Calculated properties

When monoclinic Cs₂(O₂)Cl (space group #12) is calculated with HSE06 hybrid DFT, the maximum magnitude of the atomic-sphere moment μ(O) is 0.31 μB.
We ran HSE06 hybrid DFT on orthorhombic FeCr₄F₁₂ (space group #71) and found that its maximum magnitude of the atomic-sphere moment μ(Fe) is 3.60 μB and its maximum magnitude of the atomic-sphere moment μ(Cr) is 2.80 μB.
We ran HSE06 hybrid DFT on monoclinic Cu₂Mn₃O₈ (space group #12) and found that its maximum magnitude of the atomic-sphere moment μ(Mn) is 2.63 μB, its maximum magnitude of the atomic-sphere moment μ(Cu) is 0.77 μB and its maximum magnitude of the atomic-sphere moment μ(O) is 0.14 μB.
We ran HSE06 hybrid DFT on monoclinic Sr₂Mn₂SnO₈ (space group #12) and found that its maximum magnitude of the atomic-sphere moment μ(Mn) is 2.65 μB.
We ran HSE06 hybrid DFT on triclinic C₂₈H₂₂CuN₄O₆ (space group #2) and found that its maximum magnitude of the atomic-sphere moment μ(Cu) is 0.75 μB.
When triclinic C₇H₁₀CuO₁₀ (space group #2) is calculated with HSE06 hybrid DFT, the maximum magnitude of the atomic-sphere moment μ(Cu) is 0.80 μB.
When tetragonal Ba₂Nd₂Cu₂Ti₂O₁₁ (space group #123) is calculated with HSE06 hybrid DFT (remark: 4f moments left out), the maximum magnitude of the atomic-sphere moment μ(Cu) is 0.68 μB.
When CoTeO3 (space group Pnma) is calculated with HSE06 hybrid DFT, the maximum magnitude of the atomic-sphere moment μ(Co) is 2.63 μB.